First-principles data

* Sn2Sb2Te2Se3 [Cm]: LAK (remark: doubtful: it includes the strain energy of another functional's geometry) energy of mixing from Sn2Sb2Se5 and Sn2Sb2Te5 in the Cm structure 19.65 meV/atom